HSE06 gives Cu1 Ge4 Ho2 O12 (P-1, no. 2) (remark: 4f moments left out) a size of the largest magnetic moment inside any copper atomic sphere of 0.77 μ_B.

r2SCAN+rVV10 shifted to the HSE06 gap predicts that PbCd<sub>2</sub>Cl<sub>6</sub> (lead cadmium chloride) (P-31m, no. 162) has a direct optical absorption onset E<sub>onset</sub> at 1 μm⁻¹ of 4.55 eV, a theoretical excess of the optical onset over the energy gap of 0.06 eV, a direct optical absorption onset E<sub>onset</sub> at 10 μm⁻¹ of 4.79 eV, a linear absorption coefficient (direct transitions, 589 nm) of 0.00 per μm and a maximum theoretical PV efficiency for a 0.5-micrometer-thick absorber (direct absorption only) of 0.0 %.

HSE06 gives TlThF5 (P21/c) a theoretical smallest direct gap of 5.91 eV, a theoretical E<sub>gap</sub> with SO coupling of 5.61 eV and a theoretical E<sub>g</sub>^dir (with SOC) of 5.65 eV.

HSE06 gives AgTcO4Br (C2/m) a theoretical smallest direct gap of 1.57 eV and a theoretical E<sub>gap</sub> with SO coupling of 1.42 eV.

r2SCAN+rVV10 gives RbKAs (Pmma) a ΔH<sub>f</sub> of -0.5 eV per atom.

r2SCAN+rVV10 predicts that KPm2AgS4 (Cmcm) has a valence-band separation E<sub>v1</sub> − E<sub>v2</sub> of 0.09 eV.

r²SCAN gives AgMgCr<sub>2</sub>O<sub>8</sub> (silver magnesium chromium oxide) (C2/m, no. 12) a magnetization M of 0.0 μB per atom.

r²SCAN predicts that LaSc<sub>2</sub>Ag<sub>2</sub>In<sub>2</sub> intermetallic (R-3m, no. 166) has an atomic volume of 24 A^3/atom.

r²SCAN gives ordered SrMg<sub>0.5</sub>Zn<sub>1.5</sub>Ag<sub>2</sub> (P-4m2, no. 115) an interband imaginary permittivity ε″ at 0.5 eV of 89, an interband imaginary permittivity ε″ at 0.75 eV of 50, an interband imaginary permittivity ε″ at 1 eV of 40, an interband imaginary permittivity ε″ at 1.25 eV of 30, an interband imaginary permittivity ε″ at 1.5 eV of 16 and an interband imaginary permittivity ε″ at 2 eV of 8.3.

r²SCAN predicts that Pd<sub>6</sub>PtAu<sub>5</sub> intermetallic (Immm, no. 71) has a palladium 4d occupation number per atom of 9.4, an E<sub>F</sub>-referenced center of mass of the occupied Pd 4d partial DOS of -2.14 eV, a platinum 5d occupation number per atom of 9.0, an E<sub>F</sub>-referenced center of mass of the occupied Pt 5d partial DOS of -2.56 eV, a gold 5d occupation number per atom of 9.7 and an E<sub>F</sub>-referenced center of mass of the occupied Au 5d partial DOS of -3.98 eV.

r²SCAN predicts that SrAgIn<sub>4</sub> intermetallic (Cmcm, no. 63) has an average QTAIM atomic volume of Sr of 20.5 Å3, an average QTAIM atomic volume of Ag of 23.4 Å3 and an average QTAIM atomic volume of In of 27.9 Å3.

r²SCAN gives Sr7Cu44As23 (Fm-3m) a ΔH<sub>f</sub> of -0.3 eV per atom.